Calculations on one antimony atom on an unsupported 1T-phase HfSe₂ monolayer with one selenium vacancy on the upper side (where it lands from above) with r2SCAN+rVV10 yield a q_Bader(Sb) of -0.76 e and a d_min(Sb–Hf) of 2.90 Å. Calculations on Sb_As at the ESF on the (111) plane in GaAs (gallium(III) arsenide) [F-43m] (charge 0) with r2SCAN (VASP) yield a Bader charge on Sb at the site closest to the fault plane of -0.4 e, a minimum Sb–Ga separation for the site nearest the fault plane of 2.589 Å, a distance of the Sb atom from its nominal position when occupying the site nearest the fault plane of 0.00 Å, a Bader charge on Sb in the bulk-like region far from the fault of -0.4 e, a d_min(Sb–Ga) far from the fault of 2.588 Å and a Sb off-site displacement (far from the fault plane) of 0.00 Å.